First-principles data

HfNb2Si2, (100) film, about 10 Å thick (on the ordered crystal's own axes)
functional: DFT-HSE06
electronic density of states near the Fermi level (within about 0.2 eV): 0.560 states/eV per atom

Ta4Sr3Ba2O15 [P3m1]
functional: SevenNet-l3i5 (machine-learned potential)
cell volume per atom: 14.2 Å³/atom

RhTeCl [C2/m], ultrathin sheet, number of layers: 3
functional: r2SCAN+D3(BJ)
remark: doubtful
electron band mass: 0.64 m0

SrCa2Cu2 [Cc]
functional: DFT-PBEsol
electronic density of states near the Fermi level (within about 0.4 eV): 0.657 states/eV per atom

Zr2S [P63/mmc], neutral interstitial Kr atom, calculated in a cell of 24 atoms
functional: r2SCAN+SOC
electronic density of states near the Fermi level (within about 0.4 eV): 0.542 states/eV per atom

Pb3Mg2S5 [C2/m], neutral antisite S on the Pb sublattice (site 2 of 2), 40-atom cell, chemical potentials of the pure elements
functional: AM05
remark: doubtful: it includes the strain energy of another functional's geometry
ΔEf: 2.22 eV

Pt2Ag3 [R-3m], Cu substituting for Ag (next to 6 Ag and 6 Pt), 1 in 21
functional: DFT-r2SCAN
unit-cell parameter a: 2.802 angstrom
c-axis lattice parameter: 35.40 angstrom
average distance from the dopant site to its 12 nearest neighbors: 2.790 angstrom
ΔV_atom/V_atom: -0.831 %

NbSn2TeS3Se2 [Cm]
functional: r2SCAN+D3(BJ)
theoretical Eg: 0.00 eV

Ir4CuGa3 [I4/mmm], (100) surface, 6.4 Å film
functional: HISS
remark: doubtful: it includes the strain energy of another functional's geometry
surface energy γ: 2.15 J m-2

SnZn5Ca6 [Immm]
functional: DFT (LDA)
electronic density of states near the Fermi level (within about 0.4 eV): 0.589 states/eV per atom

AuRhLa3 [Cmcm]
functional: DFT-PBEsol
remark: without LO-TO splitting
highest phonon wavenumber at q = 0 (without LO–TO splitting): 140 cm-1

MgAl2GeO6 [C2/c], (010) surface, 10.2 Å film
functional: MACE-MPA-0 (machine-learned potential)
surface energy γ: 1.35 J m-2

Al2GaNiPd2Hf3 [Amm2], (010)-oriented surface, 12.2-Å-thick slab
functional: r2SCAN+rVV10
work function φ: 4.18 eV

Au3Sb2 [Pbam], (010) surface, 12.6 Å film
functional: DFT-HSE06
work function φ: 4.62 eV

CdCuNaS2 [P3m1], Cd-site Al, 1-in-9 replacement
functional: optB86b-vdW
theoretical energy gap between occupied and unoccupied states: 0.000 eV

Mg3CrPt12 [P4/mmm]
functional: PBEsol+DMFT
maximum long-time d-shell magnetic moment in the paramagnetic phase: 3.305 μB
highest instantaneous on-site magnetic moment of the d electrons: 3.609 μB

IrTiP [Pnma], neutral antisite Ti on the Ir sublattice, calculated in a cell of 24 atoms
functional: DFT-r2SCAN
avg. 1NN radial relaxation around the defect (+ outward, − inward): -0.011 angstrom
largest displacement of a host atom: 0.103 angstrom

InAg2BSe4 [I-4]
functional: DFT-HSE06
theoretical largest gap near EF: 1.520 eV
theoretical energy gap between occupied and unoccupied states: 1.520 eV

GaAg3Te4 [I-42m], neutral Te vacancy, calculated in a cell of 32 atoms
functional: DFT-r2SCAN
electronic density of states near the Fermi level (within about 0.4 eV): 0.532 states/eV per atom

Mn8Co [I4/mmm]
functional: DFT-r2SCAN
remark: not the ground state; doubtful
cell volume per atom: 10.4 Å³/atom

elpasolite CrNaRb2F6, (110)-oriented surface, 11.9-Å-thick slab
functional: DFT-r2SCAN
total magnetic moment per atom: 0.30 μ_B/atom

Au3Rb2CsSbAs [R3m]
functional: PET-OMat-S (machine-learned potential)
transverse wave speed cT in a polycrystalline solid: 0.874 km/s
Debye characteristic temperature from elastic data: 89.70 K

ZnAgCr4S8 [F-43m]
functional: DFT-PBEsol
unit-cell parameter a: 9.928 angstrom

AlAgCo [I4mm]
functional: DFT (LDA)
electronic density of states near the Fermi level (within about 0.2 eV): 0.488 states/eV per atom
average Fermi velocity: 4.308 10⁵ m/s